First-principles data

formula, space group, theory, result
CoPt9Zn2, P4/mmm, r²SCAN, number of electrons in occupied 3d states per Co atom 7.6; Co 3d-band center vs. EF (occupied states) -2.93 eV; number of electrons in occupied 5d states per Pt atom 9.0; Pt 5d-band center vs. EF (occupied states) -3.47 eV; number of electrons in occupied 3d states per Zn atom 10; Zn 3d-band center vs. EF (occupied states) -7.16 eV
orthorhombic NbMnNiIr, No. 47, r²SCAN, number of electrons in occupied 4d states per Nb atom 4.3; Nb 4d-band center vs. EF (occupied states) -3.28 eV; number of electrons in occupied 3d states per Mn atom 5.7; Mn 3d-band center vs. EF (occupied states) -2.68 eV; number of electrons in occupied 3d states per Ni atom 8.8; Ni 3d-band center vs. EF (occupied states) -2.11 eV
rhombohedral K3Np3HfS8, No. 166, r2SCAN+rVV10, number of electrons in occupied 3p states per S atom 4.7; DOS-weighted average of E − E_VBM over occupied S 3p states -3.48 eV
CoNbTe2, P3m1, r2SCAN+rVV10, number of electrons in occupied 5p states per Te atom 4.3; DOS-weighted average of E − E_VBM over occupied Te 5p states -3.29 eV
orthorhombic La2RuIn, No. 63, r²SCAN, number of electrons in occupied 5d states per La atom 2.1; La 5d-band center vs. EF (occupied states) -1.78 eV; number of electrons in occupied 4f states per La atom 0.2; La 4f-band center vs. EF (occupied states) -1.51 eV; number of electrons in occupied 4d states per Ru atom 7.4; Ru 4d-band center vs. EF (occupied states) -1.86 eV
hexagonal Zr6IrSe2, No. 189, r²SCAN, number of electrons in occupied 4d states per Zr atom 3.2; Zr 4d-band center vs. EF (occupied states) -2.04 eV; number of electrons in occupied 5d states per Ir atom 7.8; Ir 5d-band center vs. EF (occupied states) -3.58 eV; number of electrons in occupied 4p states per Se atom 4.4; Se 4p-band center vs. EF (occupied states) -5.61 eV
monoclinic RbAcHgSe3, No. 11, r2SCAN+rVV10, number of electrons in occupied 4p states per Rb atom 6.0; DOS-weighted average of E − E_VBM over occupied Rb 4p states -10.44 eV; number of electrons in occupied 5d states per Hg atom 10; DOS-weighted average of E − E_VBM over occupied Hg 5d states -6.51 eV; number of electrons in occupied 6d states per Ac atom 1.8; number of electrons in occupied 5f states per Ac atom 0.5
tetragonal K2Ga3, No. 139, r²SCAN, number of electrons in occupied 3p states per K atom 6.0; DOS-weighted average of E − E_VBM over occupied K 3p states -15.63 eV; number of electrons in occupied 4s states per Ga atom 1.1; DOS-weighted average of E − E_VBM over occupied Ga 4s states -5.89 eV; number of electrons in occupied 4p states per Ga atom 2.3; DOS-weighted average of E − E_VBM over occupied Ga 4p states -2.55 eV
orthorhombic Mg14NiGa, No. 38, r²SCAN, number of electrons in occupied 3d states per Ni atom 9.1; Ni 3d-band center vs. EF (occupied states) -1.32 eV; number of electrons in occupied 4s states per Ga atom 1.7; Ga 4s-band center vs. EF (occupied states) -6.26 eV; number of electrons in occupied 4p states per Ga atom 3.6; Ga 4p-band center vs. EF (occupied states) -2.71 eV
monoclinic La4Zn2S, No. 12, r²SCAN, number of electrons in occupied 3p states per S atom 4.4; S 3p-band center vs. EF (occupied states) -4.44 eV
orthorhombic Ag2GaS3, No. 44, r²SCAN, number of electrons in occupied 4d states per Ag atom 9.7; Ag 4d-band center vs. EF (occupied states) -3.41 eV; number of electrons in occupied 4s states per Ga atom 1.0; Ga 4s-band center vs. EF (occupied states) -7.99 eV; number of electrons in occupied 4p states per Ga atom 1.7; number of electrons in occupied 3p states per S atom 4.7
monoclinic Ba3B6O11F2, No. 4, r²SCAN, number of electrons in occupied 2p states per F atom 5.8; DOS-weighted average of E − E_VBM over occupied F 2p states -2.46 eV
orthorhombic Ti2TaPt3, No. 74, r²SCAN, number of electrons in occupied 3d states per Ti atom 2.9; Ti 3d-band center vs. EF (occupied states) -2.11 eV; number of electrons in occupied 5d states per Ta atom 4.1; Ta 5d-band center vs. EF (occupied states) -2.72 eV; number of electrons in occupied 5d states per Pt atom 8.8; Pt 5d-band center vs. EF (occupied states) -4.27 eV
orthorhombic Zr2Ir3Si4, No. 64, r²SCAN, number of electrons in occupied 4d states per Zr atom 3.2; Zr 4d-band center vs. EF (occupied states) -2.71 eV; number of electrons in occupied 5d states per Ir atom 8.1; Ir 5d-band center vs. EF (occupied states) -3.83 eV; number of electrons in occupied 3p states per Si atom 2.8; Si 3p-band center vs. EF (occupied states) -4.56 eV
Ca4HgCl8, C2/m, r2SCAN+rVV10, number of electrons in occupied 5d states per Hg atom 10; DOS-weighted average of E − E_VBM over occupied Hg 5d states -3.96 eV; number of electrons in occupied 3p states per Cl atom 5.8; DOS-weighted average of E − E_VBM over occupied Cl 3p states -3.21 eV
orthorhombic CaCrNb2N4, No. 63, r²SCAN, number of electrons in occupied 3d states per Cr atom 4.6; Cr 3d-band center vs. EF (occupied states) -3.54 eV; number of electrons in occupied 4d states per Nb atom 3.4; Nb 4d-band center vs. EF (occupied states) -4.27 eV; number of electrons in occupied 2p states per N atom 4.2; N 2p-band center vs. EF (occupied states) -5.30 eV
monoclinic In3ZrCl7, No. 8, r2SCAN+rVV10, number of electrons in occupied 5s states per In atom 1.9; DOS-weighted average of E − E_VBM over occupied In 5s states -2.37 eV; number of electrons in occupied 5p states per In atom 0.8; number of electrons in occupied 4d states per Zr atom 2.4; number of electrons in occupied 3p states per Cl atom 5.4; DOS-weighted average of E − E_VBM over occupied Cl 3p states -3.30 eV
orthorhombic Tm3Pt2Ga9, No. 71, r²SCAN, number of electrons in occupied 4p states per Ga atom 2.2; Ga 4p-band center vs. EF (occupied states) -3.85 eV
Ag5Zn, R-3c, r²SCAN, number of electrons in occupied 4d states per Ag atom 9.9; Ag 4d-band center vs. EF (occupied states) -4.90 eV; number of electrons in occupied 3d states per Zn atom 10; Zn 3d-band center vs. EF (occupied states) -7.62 eV
monoclinic Rb2GaPu3O12, No. 12, r2SCAN+U, number of electrons in occupied 6d states per Pu atom 1.6; DOS-weighted average of E − E_VBM over occupied Pu 6d states -3.55 eV; number of electrons in occupied 5f states per Pu atom 4.7; DOS-weighted average of E − E_VBM over occupied Pu 5f states -2.07 eV; number of electrons in occupied 2p states per O atom 4.5; DOS-weighted average of E − E_VBM over occupied O 2p states -2.55 eV
orthorhombic CuInNpSe3, No. 63, r2SCAN+rVV10, number of electrons in occupied 3d states per Cu atom 9.7; DOS-weighted average of E − E_VBM over occupied Cu 3d states -2.40 eV; number of electrons in occupied 5s states per In atom 1.9; DOS-weighted average of E − E_VBM over occupied In 5s states -3.12 eV; number of electrons in occupied 5p states per In atom 1.0; number of electrons in occupied 6d states per Np atom 2.4
monoclinic Tl3Cr2ZrSe6, No. 12, r2SCAN+rVV10, number of electrons in occupied 4p states per Se atom 4.6; Se 4p-band center vs. EF (occupied states) -3.57 eV
monoclinic Ba2Mg3Ga2, No. 12, r²SCAN, number of electrons in occupied 5p states per Ba atom 6.0; Ba 5p-band center vs. EF (occupied states) -14.10 eV; number of electrons in occupied 4s states per Ga atom 1.7; Ga 4s-band center vs. EF (occupied states) -5.82 eV; number of electrons in occupied 4p states per Ga atom 3.6; Ga 4p-band center vs. EF (occupied states) -1.41 eV
tetragonal HoOCl, No. 129, r²SCAN, number of electrons in occupied 5d states per Ho atom 1.2; DOS-weighted average of E − E_VBM over occupied Ho 5d states -2.34 eV; number of electrons in occupied 2p states per O atom 4.9; DOS-weighted average of E − E_VBM over occupied O 2p states -1.56 eV; number of electrons in occupied 3p states per Cl atom 5.5; DOS-weighted average of E − E_VBM over occupied Cl 3p states -2.01 eV
orthorhombic CsCdAuS2, No. 67, r2SCAN+rVV10, number of electrons in occupied 3p states per S atom 5.1; DOS-weighted average of E − E_VBM over occupied S 3p states -2.34 eV
hexagonal ScZnGa, No. 186, r²SCAN, number of electrons in occupied 4p states per Ga atom 3.1; Ga 4p-band center vs. EF (occupied states) -2.52 eV
La2Ti3O9, P21, r²SCAN, number of electrons in occupied 5d states per La atom 1.1; DOS-weighted average of E − E_VBM over occupied La 5d states -2.23 eV; number of electrons in occupied 4f states per La atom 0.2; DOS-weighted average of E − E_VBM over occupied La 4f states -1.33 eV; number of electrons in occupied 3d states per Ti atom 2.0; DOS-weighted average of E − E_VBM over occupied Ti 3d states -2.52 eV
EuAuCd, Pnma, r²SCAN, number of electrons in occupied 5d states per Eu atom 1.9; Eu 5d-band center vs. EF (occupied states) -2.66 eV; number of electrons in occupied 4f states per Eu atom 6.9; Eu 4f-band center vs. EF (occupied states) -0.39 eV; number of electrons in occupied 5d states per Au atom 9.7; Au 5d-band center vs. EF (occupied states) -4.80 eV
orthorhombic Ta7In, No. 65, r²SCAN, number of electrons in occupied 5d states per Ta atom 4.0; Ta 5d-band center vs. EF (occupied states) -1.94 eV; number of electrons in occupied 5s states per In atom 1.1; In 5s-band center vs. EF (occupied states) -6.63 eV; number of electrons in occupied 5p states per In atom 2.5; In 5p-band center vs. EF (occupied states) -2.98 eV
orthorhombic LaPt3Ge, No. 63, r²SCAN, number of electrons in occupied 5d states per La atom 2.0; La 5d-band center vs. EF (occupied states) -3.47 eV; number of electrons in occupied 4f states per La atom 0.2; La 4f-band center vs. EF (occupied states) -2.52 eV; number of electrons in occupied 5d states per Pt atom 9.0; Pt 5d-band center vs. EF (occupied states) -3.66 eV
tetragonal CaLa3Cu4, No. 123, r²SCAN, number of electrons in occupied 5d states per La atom 2.5; La 5d-band center vs. EF (occupied states) -1.87 eV; number of electrons in occupied 4f states per La atom 0.2; La 4f-band center vs. EF (occupied states) -1.50 eV; number of electrons in occupied 3d states per Cu atom 9.7; Cu 3d-band center vs. EF (occupied states) -2.99 eV
hexagonal Y2ZnC, No. 194, r²SCAN, number of electrons in occupied 4d states per Y atom 2.0; number of electrons in occupied 3d states per Zn atom 10; Zn 3d-band center vs. EF (occupied states) -7.18 eV; number of electrons in occupied 2p states per C atom 3.4; C 2p-band center vs. EF (occupied states) -1.73 eV